[r2SCAN+rVV10] SiH2(NEt2)2 adsorbed on bare CoSi2(111), ending in a Si-Co-Si trilayer, adsorbed without dissociation, 0.91/nm² (remark: partly dissociated, with a bond stretched by over 18%; at best metastable, as a reacted form is lower in r2SCAN+rVV10): Bader charge on the adsorbate (net, positive for electron loss) = -0.86 e, ΔΦ_ads = -1.46 eV
[HSE06] O-site F dopant in amorphous InGaZnO (In/Ga/Zn = 1/3/6), where the host O had one 1.79 Å bond to Ga and two bonds to Zn of 1.90 and 2.00 Å (remark: a learned potential made the glass; not checked against measurements; one site in one model; a lower form of another sort isn't counted): transition level (+1/-1) below E_c = -0.44 eV
[harmonic transition-state theory on r2SCAN+rVV10//rev-vdW-DF2] decomposition of adsorbed SiH₂SiH₂ to 2 SiH₂* on tetragonal MoSi₂(112) terminated by Si (remark: the same calculation in rev-vdW-DF2 missed its lab check on barriers): log10 k_fwd (s⁻¹) at 200 °C = 2.1, log10 k_fwd (s⁻¹) at 300 °C = 3.8, log10 k_fwd (s⁻¹) at 400 °C = 5.1, log10 of the reverse reaction rate per site in s⁻¹ at unit coverages and 300 °C = 1.5
[scalar-relativistic r2SCAN] pair of neutral Sn and Lu atoms in vacuum, most stable electronic state found: E_HOMO at R = 0.4 Å = -4.48 eV, E_HOMO at R = 0.45 Å = -4.29 eV, E_HOMO at R = 0.5 Å = -3.66 eV, E_HOMO at R = 0.6 Å = -3.62 eV, E_HOMO at R = 0.7 Å = -3.79 eV, E_HOMO at R = 0.8 Å = -4.12 eV
[r2SCAN-D4//ωB97X-D3(BJ)] reaction SbF(g) + e⁻ → Sb⁺(g) + F⁻(g) + e⁻ (remark: not checked against measurements; an atom's spin-orbit lowering may be too small): 0 K thermochemical threshold energy = 9.79 eV
[r²SCAN] V_N in a TiN(001)/a-ZrO₂/TiN(001) stack, site in the electrode's interface layer (interface 1), CN(Ti) = 5, 8.6×10¹³ cm⁻² (remark: one site in one model; the oxide holds a little charge at the Fermi level; only its sign was checked against measurements): ΔSBH for electrons (positive = increase in effective work function) = -0.03 eV
[HSE06 on r2SCAN+rVV10 geometries] (Ca, Ta)-codoped GaN in the rocksalt structure (25% and 12.5% of cation sites, respectively), unstressed, disorder represented by a single Ga₃₀Ca₁₂Ta₆N₄₈ quasirandom cell (remark: not checked against measurements): VBM relative to wurtzite, aligned at the anions = -0.11 eV, conduction band minimum relative to that of the wurtzite phase, anion-aligned = 0.08 eV
[rev-vdW-DF2] reaction Ir(acac)3(g) + 3/2 SiH(CH3)3(g) → Ir(s) + 3/2 SiH3OC(CH3)(CHC(CH3)(O))(g) + 3/2 Hacac(g) + 9/4 C2H4(g), Hacac: acetylacetone (enol), acac: acetylacetonate (remark: this method missed its lab check, putting depositions too far uphill): electronic contribution to the reaction energy = 2.66 eV, ΔG at 200 °C with each gas at 1 bar = 0.12 eV, ΔG at 300 °C with each gas at 1 bar = -0.34 eV, ΔG at 400 °C with each gas at 1 bar = -0.79 eV